DFT results

Tb$_{3}$In$_{5}$S$_{12}$ (001) (P2$_{1}$/m) by r2SCAN => specific surface energy 0.49 J/m²
Mn$_{2}$AlCr$_{3}$S$_{8}$ (01$\bar{1}$5) (R$\bar{3}$m) by r2SCAN (remark: may be polar) => specific surface energy 0.87 J/m²
SrPd$_{2}$Ga$_{2}$ (201) (P4/nmm) by r2SCAN => specific surface energy 1.01 J/m²
ordered CaSiSb$_{1.5}$P$_{0.5}$ (30$\bar{1}$) (C2) by r2SCAN => specific surface energy 0.52 J/m²
MnFe$_{5}$ (106) (Amm2) by r2SCAN => specific surface energy 2.23 J/m²
Ti$_{6}$O (11$\bar{2}$2) (P$\bar{3}$1c) by r2SCAN => specific surface energy 2.07 J/m²
CuAlTeSe (110) (Cc) by r2SCAN+rVV10 => specific surface energy 0.57 J/m²
Zr$_{3}$Ag$_{4}$Zn$_{2}$ (110) (Cccm) by r2SCAN+rVV10 => specific surface energy 1.93 J/m²
Ti$_{3}$Mo$_{3}$B$_{4}$ (012) (Amm2) by r2SCAN => specific surface energy 3.42 J/m²
BaAg3Cd2 (P6/mmm), (21-31) surface by r2SCAN => specific surface energy 0.70 J/m²
Gd5S7 (C2/m), (101) surface by r2SCAN+rVV10 => specific surface energy 0.83 J/m²
La$_{5}$AlTe$_{4}$ (100) (I4/m) by r2SCAN => specific surface energy 0.64 J/m²
AgCu$_{2}$AsTe$_{4}$ (103) (I$\bar{4}$2m) by r2SCAN => specific surface energy 0.29 J/m²
NbVO5 (Pnma), (011) surface by r2SCAN+rVV10 => specific surface energy 0.64 J/m²
Sr$_{3}$RuO$_{6}$ (11$\bar{3}$) (P2$_{1}$/c) by r2SCAN => specific surface energy 0.86 J/m²
SnSe$_{3}$ (102) (P2$_{1}$/m) by r2SCAN+rVV10 => specific surface energy 0.25 J/m²
Rh$_{4}$Cu (01$\bar{1}$5) (R$\bar{3}$m) by r2SCAN => specific surface energy 2.13 J/m²
YCu$_{2}$Ge$_{2}$ (103) (I4/mmm) by PBEsol => specific surface energy 1.12 J/m²
Ga$_{4}$GeS$_{4}$ (111) (Pa$\bar{3}$) by r2SCAN (remark: may be polar) => specific surface energy 0.77 J/m²
Cr2AlB2 (Cmmm), (010) surface by r2SCAN => specific surface energy 2.37 J/m²
gamma-Y$_{2}$Si$_{2}$O$_{7}$ (010) by r2SCAN => specific surface energy 1.18 J/m²
HfOS (110) (P2$_{1}$3) by r2SCAN => specific surface energy 1.01 J/m²
CaSc2S4 (Pnma), (302) surface by r2SCAN => specific surface energy 0.75 J/m²
NaAu$_{2}$Ga (301) (Pnma) by r2SCAN => specific surface energy 0.63 J/m²
Ca$_{4}$SmO(BO$_{3}$)$_{3}$ (130) (Cm) by r2SCAN => specific surface energy 1.07 J/m²
rock-salt LaS (100) (Fm$\bar{3}$m) by r2SCAN => specific surface energy 0.64 J/m²
SrGa$_{2}$Se$_{2}$S$_{2}$ (112) (Fddd) by r2SCAN+rVV10 => specific surface energy 0.56 J/m²
CaSi$_{7}$N$_{10}$ (001) (Pc) by r2SCAN+rVV10 (remark: may be polar) => specific surface energy 2.57 J/m²
TlFe$_{2}$Cl$_{6}$ (10$\bar{1}$2) (P$\bar{3}$1m) by r2SCAN => specific surface energy 0.10 J/m²
La$_{2}$Pd$_{2}$Al (110) (Immm) by r2SCAN => specific surface energy 0.99 J/m²
ordered Mg$_{0.8}$Zn$_{0.2}$Se (101) (P2$_{1}$) by r2SCAN => specific surface energy 0.48 J/m²
cotunnite-type CaH2 (Pnma), (011) surface by r2SCAN+rVV10 => specific surface energy 0.80 J/m²